compound	space group	functional	result
FeTaS4	P-6m2	PBE+D3(BJ)	electronic DOS in a window of about ±0.2 eV centered on the Fermi energy 0.637 states/eV per atom; spin polarization near the Fermi level -16.31 %; maximum spin magnetic moment on a single atom 1.508 μB
monoclinic AgAuSn6Bi2	C2, No. 5	r²SCAN+rVV10	electronic DOS in a window of about ±0.2 eV centered on the Fermi energy 0.449 states/eV per atom
WCrP2Cl2	P-6m2	r2SCAN meta-GGA	electronic DOS in a window of about ±0.2 eV centered on the Fermi energy 0.800 states/eV per atom
SnSi2CGe2	Cm	PBE+SOC	electronic DOS in a window of about ±0.2 eV centered on the Fermi energy 0.169 states/eV per atom